Simulation summary

[HSE06] Rb₅AgAs₂(112̄0) slab (R3̄m, rhombohedral), 8.9 Å slab: mean distance to the nearest neighbour = 3.108 Å, distance between the film's outermost nuclei = 6.885 Å, shortest distance between two atoms = 2.526 Å
[r²SCAN] CaCo₂Sn₂(100) slab (I4/mmm, tetragonal), 4.2 Å slab: mean distance to the nearest neighbour = 2.581 Å, distance between the film's outermost nuclei = 3.170 Å, shortest distance between two atoms = 2.416 Å